Calculated properties

According to DFT-r2SCAN, Sc₁₂Pt₆In [Im-3] has a field gradient Vzz (Pt) of -43.3 ×10²¹ V/m² and a field gradient's asymmetry (Pt) of 0.75.

According to DFT-r2SCAN, Zr₂CoAu [Amm2] has a field gradient Vzz (Au) of 36.3 ×10²¹ V/m² and a field gradient's asymmetry (Au) of 0.09.

According to DFT-r2SCAN, HoOsB₄ [Pbam] has a field gradient Vzz (Os) of 6.84 ×10²¹ V/m², a field gradient's asymmetry (Os) of 0.54, a quadrupole coupling size (Os) of 142 MHz and a highest NQR line (Os) of 74.4 MHz.

At the DFT-r2SCAN level, Ta4Nb5Pt2 [C2/m] shows a field gradient Vzz (Pt) of 26.5 ×10²¹ V/m² and a field gradient's asymmetry (Pt) of 0.13.

According to DFT-r2SCAN, Ba₃Ir₄Sn₁₆ [I4/mmm] has a field gradient Vzz (Ir) of 5.04 ×10²¹ V/m², a field gradient's asymmetry (Ir) of 0.78, a quadrupole coupling size (Ir) of 99.3 MHz and a highest NQR line (Ir) of 54.5 MHz.

According to DFT-r2SCAN, Sr₃MgIr₂O₉ [P-3m1] has a field gradient Vzz (Ir) of -1.95 ×10²¹ V/m², a field gradient's asymmetry (Ir) of 0.00, a quadrupole coupling size (Ir) of 38.5 MHz and a highest NQR line (Ir) of 19.2 MHz.

At the DFT-r2SCAN level, Y5PtIn2 [Pbam] shows a field gradient Vzz (Pt) of -19.3 ×10²¹ V/m² and a field gradient's asymmetry (Pt) of 0.48.

According to DFT-r2SCAN, Sc₃AuN [Imma] has a field gradient Vzz (Au) of -11.6 ×10²¹ V/m², a field gradient's asymmetry (Au) of 0.06, a quadrupole coupling size (Au) of 154 MHz and a highest NQR line (Au) of 76.8 MHz.

According to DFT-r2SCAN, Sr₂IrZn₃Sn₄ [P-4m2] has a field gradient Vzz (Ir) of -5.29 ×10²¹ V/m² and a field gradient's asymmetry (Ir) of 0.00.

According to DFT-r2SCAN, Fe2Pt [Immm] has a field gradient Vzz (Pt) of 5.64 ×10²¹ V/m² and a field gradient's asymmetry (Pt) of 0.21.

At the DFT-r2SCAN level, KCr₄VSe₈ [P-1] shows a field gradient Vzz (K) of 1.54 ×10²¹ V/m², a field gradient's asymmetry (K) of 0.82, a quadrupole coupling size (K) of 2.24 MHz, a highest NQR line (K) of 1.24 MHz, a field gradient Vzz (V) of -6.56 ×10²¹ V/m² and a field gradient's asymmetry (V) of 0.33.

At the DFT-r2SCAN level, KPt₆AgB₂ [P6/mmm] shows a field gradient Vzz (Pt) of -7.92 ×10²¹ V/m² and a field gradient's asymmetry (Pt) of 0.95.